{"formula": "tetragonal BaTiO3", "sg": "P4mm", "case": "Cr_i center", "xc": "DD-RSH-CAM", "remark": "the perfect host is probably unstable at 0 K; a lower state may be missing; less sure for a partly filled d or f shell; this method missed its lab check", "triple donor level (3+/2+) above Ev [eV]": 1.73, "triple donor level (3+/2+) below Ec [eV]": 2.62}
{"formula": "Al7BN8", "sg": "Cm", "case": "Sn on B's site, an ordered alloy", "xc": "DD-RSH-CAM", "remark": "this method missed its lab check", "transition level (+/−) above Ev [eV]": 4.40, "transition level (+/−) below Ec [eV]": 1.52}
{"formula": "cubic SrTiO3", "case": "Ni_i center", "xc": "DD-RSH-CAM", "remark": "a lower state may be missing; less sure for a partly filled d or f shell; this method missed its lab check", "double donor level (2+/+) above Ev [eV]": 3.15, "double donor level (2+/+) below Ec [eV]": 1.12, "donor level (+/0) above Ev [eV]": 3.91, "donor level (+/0) below Ec [eV]": 0.36}
{"formula": "CaF2", "sg": "Fm-3m", "case": "interstitial Zn", "xc": "r2SCAN with HSE06 band edges", "remark": "a lower state may be missing; the host's gap may be too narrow", "transition level (2+/0) above Ev [eV]": 5.96, "transition level (2+/0) below Ec [eV]": 3.48, "transition level (0/2−) above Ev [eV]": 8.67, "transition level (0/2−) below Ec [eV]": 0.78}